At the r2SCAN level, an In atom (bonded to 5 O; 3.23 Å from the defect) at an O vacancy holding one H (charge -1; as H on metal; the missing O was bonded to 1 In and 2 Ga; nearest metals In at 1.5 Å, Ga at 2.1 Å, Ga at 2.1 Å, In at 3.2 Å and Ga at 3.4 Å) in a-In-Ga-O (cation ratio In:Ga = 2:1) (remark: not checked against measurements; a learned potential made the glass; the structure isn't a minimum in HSE06; it may ionize in a larger cell; metals trap two of the electrons, and in HSE06 such forms are almost never as stable as charge +1; without the cell's charged background, about 0.2 eV higher per unit of positive charge; with the core hole its sign may differ) shows an initial-state In 1s core-level shift (CLS) from the mean In binding energy in the defect-free film of 0.00 eV and a change in the atom's initial-state In 1s binding energy on introducing the defect of 0.07 eV.
According to rev-vdW-DF2, an ordered monolayer of the thiol C6H6S (R-SH → RS* + ½ H2, R = phenyl) on bare Cu(110) surface (4.46 molecules per nm², 2 per cell) (remark: this kind of calculation missed its lab check; without the metal adatoms that real thiolates bind) has a monolayer thickness d between the uppermost atoms of the uncoated substrate and of the molecules, neglecting H of 5.7 angstrom.